{"formula": "Cl5 Co1 Rb3", "sg": "#140", "xc": "r²SCAN+U+rVV10", "distance to the convex hull [meV per atom]": 0.0, "density [g/cm^3]": 3.10}
{"formula": "Cu2 Ni1 O4 Sn1", "sg": "#10", "xc": "HSE06", "largest sphere-integrated Ni moment magnitude [μB]": 1.71}
{"formula": "Li3 O10 P2 V2", "sg": "#2", "xc": "r²SCAN+U shifted to the HSE06 gap", "calculated E_onset − E_g [eV]": 0.36, "direct absorption onset at α = 10 μm⁻¹ [eV]": 2.34, "α_direct at λ = 589 nm [per μm]": 0.00, "ideal solar conversion efficiency of a 0.5 micron thick PV cell without phonon-assisted absorption [%]": 12.2}
{"formula": "Cs2 K2 O4 Os1", "sg": "#12", "xc": "r²SCAN shifted to the HSE06 gap", "calculated E_onset − E_g [eV]": 0.14, "direct absorption onset at α = 10 μm⁻¹ [eV]": 3.57, "α_direct at λ = 589 nm [per μm]": 0.36, "ideal solar conversion efficiency of a 0.5 micron thick PV cell without phonon-assisted absorption [%]": 11.9}